Calculated properties

When MoCl₄_ads + BH₂_ads → MoCl₃_ads + BH₂Cl_ads over Mo(110) is calculated with optB88-vdW//rev-vdW-DF2 (remark: the same calculation in rev-vdW-DF2 missed its lab check; only an estimate, as no saddle converged; the top lies below the separated reactants or products), the ETS − EIS, with the reactants adsorbed separately as the initial state is 1.13 eV.
We ran RPBE//rev-vdW-DF2 on the reaction Ru(EtCp)* + H* → Ru* + EtCpH* on Ru(0001) (EtCpH: 1-ethylcyclopentadiene) (remark: the saddle has no imaginary mode on a rigid slab; the saddle is only one stage's, and another may be higher; DFT didn't follow the whole path) and found that its ETS − EIS, with the reactants adsorbed separately as the initial state is 2.36 eV.